Calculated properties

[PBE+D3(BJ)] MoTiS3Se in P3m1: heat of formation = -1.05 eV/atom
[DFT-PBEsol] Fe5PtNi4 in P4/mmm: heat of formation = -0.05 eV/atom